crystal & system & method & remark & electrostatic potential step with 3×10¹³ holes per cm² [mV] & electrostatic potential step with 1×10¹³ holes per cm² [mV] & electrostatic potential step with 0.3×10¹³ holes per cm² [mV] & electrostatic potential step with no carriers [mV] & electrostatic potential step with 0.3×10¹³ electrons per cm² [mV] & electrostatic potential step with 1×10¹³ electrons per cm² [mV] \\
\hline
a 3-layer stack of MoS2 in AbA BcB AbA stacking & sites lettered from the bottom, anions in capitals, doped by two symmetric gates, carriers at 300 K, atoms held fixed, steps are vacuum above minus below, each extrapolated to the plane midway between the outermost atoms & DFT (LDA) & the same calculation in r2SCAN+rVV10 missed its lab check & 0.0 & 0.0 & 0.0 & 0.0 & 0.0 & 0.0 \\
AbA-CaC-AbA polytype of 3-layer WS$_2$ & registry given bottom first, anions in caps, symmetric dual-gate FET doping, electronic T = 300 K, frozen ions, top-minus-bottom vacuum offset with both sides extrapolated to the slab center (halfway between the outermost atoms) & r²SCAN+rVV10 & this method missed its lab check & 0.0 & 0.0 & 0.0 & 0.0 & 0.0 & 0.0 \\
1L-MoSe$_2$ on 1L-WSe$_2$ (R-type, AbA BcB) & sites lettered from the bottom, anions in capitals, strained to a common lattice, doped by two symmetric gates, carriers at 300 K, atoms held fixed, steps are vacuum above minus below, each extrapolated to the plane midway between the outermost atoms & r²SCAN+rVV10 & this method missed its lab check & -119.9 & -96.6 & -87.2 & -82.9 & -109.1 & -162.1 \\
3R-stacked bilayer MoSe$_2$ (AbA BcB) & registry given bottom first, anions in caps, symmetric dual-gate FET doping, electronic T = 300 K, frozen ions, top-minus-bottom vacuum offset with both sides extrapolated to the slab center (halfway between the outermost atoms) & r²SCAN+rVV10 & this method missed its lab check & -34.0 & -43.0 & -46.8 & -48.5 & -40.0 & -28.7 \\
van der Waals stack of 3 InSe monolayers in AbbA-BccB-CaaC registry & registry given bottom first, anions in caps, symmetric dual-gate FET doping, electronic T = 300 K, frozen ions, top-minus-bottom vacuum offset with both sides extrapolated to the slab center (halfway between the outermost atoms) & rev-vdW-DF2 with spin-orbit coupling & the same calculation in r2SCAN+rVV10 missed its lab check & -14.9 & -15.7 & -16.1 & -16.3 & -18.7 & -22.6 \\
3-layer WSe$_2$ slab with the stacking sequence AbA BcB AbA & registry given bottom first, anions in caps, symmetric dual-gate FET doping, electronic T = 300 K, frozen ions, top-minus-bottom vacuum offset with both sides extrapolated to the slab center (halfway between the outermost atoms) & rev-vdW-DF2 with spin-orbit coupling & the same calculation in r2SCAN+rVV10 missed its lab check & 0.0 & 0.0 & 0.0 & 0.0 & 0.0 & 0.0 \\